Computed values

[r2SCAN+D3(BJ)] Al4Ga2As2PSb3 (Pm, monoclinic): bulk modulus = 67 GPa
[MACE-MPA-0 (machine-learned potential)] Al3Ta3C5 (Cm, monoclinic): bulk modulus = 199 GPa
[MACE-MPA-0 (machine-learned potential)] NiRu3 (Cmc21, orthorhombic): bulk modulus = 303 GPa
[PBE+D3(BJ)] Sn3HfSe8 (P-3m1, trigonal): bulk modulus = 34 GPa
[MACE-MPA-0 (machine-learned potential)] Ta4ZrC5 (Immm, orthorhombic): bulk modulus = 360 GPa
[PBEsol] Al3In2P2As3 (R3m, rhombohedral): bulk modulus = 70 GPa
[PET-MAD-S 1.6 (machine-learned potential)] AlScIn4As5N (P3m1, trigonal): bulk modulus = 65 GPa
[PBE] VWC2 (Pmm2, orthorhombic): bulk modulus = 323 GPa
[r2SCAN+D3(BJ)-ATM] MgZnAl4O8 (F-43m): bulk modulus = 210 GPa
[PET-MAD-S 1.6 (machine-learned potential)] Zn3STe2 (C222, orthorhombic): bulk modulus = 54 GPa
[PET-MAD-S 1.6+D3(BJ) (machine-learned potential)] Zr2Zn4SiGeN8 (P1, triclinic): bulk modulus = 169 GPa
[PET-OMat-S (machine-learned potential)] AgPt3Au2 (C2): bulk modulus = 174 GPa